At the PET-OMat-S (machine-learned potential) level, Ag2CdSnSe4 in I-42m shows an atomic volume of 28.9 A^3/atom.